Computed values

HSE06 gives the neutral Mg vacancy (VMg) in Sr2MgReO6 (space group Fm-3m, #225) (40-atom host supercell) (remark: doubtful) a net magnetic moment of the simulation cell (spin only) of 2 μB and a highest spin magnetic moment among all atomic sites of 0.261 μB.